(010) Nb5Cr surface (Cmmm), film thickness 6.7 Å; GGA-PBEsol; work function Φ 4.63 eV
YHf4Ru5 (P4/mmm), (110) surface, 9.1 Å film; HISS; work function Φ 4.21 eV